DFT results

S6 Sr1 W2 in #12 / r2SCAN meta-GGA (remark: doubtful: two programs disagree under PBEsol) / hole mass (harmonic mean over directions): 0.663 m_e
Hg1 K2 P2 Rb2 in #166 / DFT (PBEsol) / hole mass (harmonic mean over directions): 1.876 m_e / shear modulus (Hill average): 8.29 GPa / Young's modulus (Hill average): 21.32 GPa / elastic constant C11: 29.18 GPa / elastic constant C12: 11.15 GPa
Ca1 Cd1 Nb4 O12 in #12 / r2SCAN meta-GGA (remark: doubtful) / hole mass (harmonic mean over directions): 1.848 m_e
GaAl4BP6 in Cm, +2% uniaxial strain along [010] / r2SCAN meta-GGA / hole mass (harmonic mean over directions): 0.397 m_e / energy relative to the unstrained cell: 3.363 meV/atom / uniaxial stress, positive in tension: 2.834 GPa
orthorhombic-I HfO2 in #61, +4.5% [001]/[010] shear strain / DFT (PBEsol) / hole mass (harmonic mean over directions): 2.141 m_e / energy relative to the unstrained cell: 9.412 meV/atom / shear stress: 6.082 GPa
cubic CaSiO3 perovskite in Pm-3m, -1.5% biaxial strain in the (001) plane / WC / hole mass (harmonic mean over directions): 0.866 m_e / energy relative to the unstrained cell: 5.494 meV/atom / mean in-plane stress, positive in tension: -6.525 GPa
C4H3BrN2 in #14, at a pressure of 2 GPa / MS-B86bl / hole mass (harmonic mean over directions): 1.652 m_e
cubic SrTiO3 in #221, +4.5% [001]/[110] shear strain / DFT-LDA / hole mass (harmonic mean over directions): 1.195 m_e / energy relative to the unstrained cell: 8.624 meV/atom / shear stress: 5.345 GPa
Br3 C3 N3 in #15, in the unit cell of C3Cl3N3 / rVV10 (remark: doubtful) / hole mass (harmonic mean over directions): 1.478 m_e
Au1 Bi2 Cs3 K2 in #166 / r2SCAN meta-GGA / hole mass (harmonic mean over directions): 0.885 m_e
SrWO4 in P2/c, +3% uniaxial strain along [001], other dimensions held / mBEEF / hole mass (harmonic mean over directions): 2.124 m_e
In1 Lu1 O1 Se2 in #129 / DFT (PBEsol) (remark: doubtful) / hole mass (harmonic mean over directions): 0.864 m_e
C10H14MgN4O8 in #2, at a pressure of 2 GPa / DFT-LDA (remark: doubtful) / hole mass (harmonic mean over directions): 6.562 m_e
Al1 Br2 I1 in #12 / rev-vdW-DF2 (remark: doubtful) / hole mass (harmonic mean over directions): 1.518 m_e
C2H6Cl5TaTe in Cmc21, at 3 GPa / rVV10 / hole mass (harmonic mean over directions): 1.225 m_e
Ac2 I2 Si1 in #164 / LDA (VWN) (remark: doubtful: the gap is so narrow that the bands may be inverted) / hole mass (harmonic mean over directions): 0.359 m_e
Ag1 As2 Bi1 Se6, 2D form / AM05 / hole mass (harmonic mean over directions): 0.261 m_e
Ba1 Hf1 S3 in #148 / DFT-LDA (remark: doubtful) / hole mass (harmonic mean over directions): 0.682 m_e
I6 K2 Pb1 Sr1 in #225, in the unit cell of K2CaPbI6 / r2SCAN meta-GGA / hole mass (harmonic mean over directions): 0.780 m_e
Al5 As7 Ga3 P1 in #6 / DFT (PBEsol) / hole mass (harmonic mean over directions): 0.189 m_e / median energy of the optical transitions: 4.136 eV
Pb4 Se1 Te4 Zn1 in #44 / r2SCAN meta-GGA / hole mass (harmonic mean over directions): 0.503 m_e
Pb5ZnSe6 in C2/m, +3% uniaxial strain along [001] / DFT (PBEsol) (remark: doubtful: the gap is so narrow that the bands may be inverted) / hole mass (harmonic mean over directions): 0.163 m_e
Au1 K3 Sn4 in #59 / DFT (PBEsol) / hole mass (harmonic mean over directions): 0.453 m_e
Al2 O7 Sn2 in #15, in the unit cell of Al2Ge2O7 / DFT (PBEsol) / hole mass (harmonic mean over directions): 1.087 m_e